Rb2KTcO4 (space group I-4)
functional: HSE06
volume: 20.7 Å³/atom

Ge6SSe4Te (space group P3m1)
functional: MVS
theoretical band gap: 0.21 eV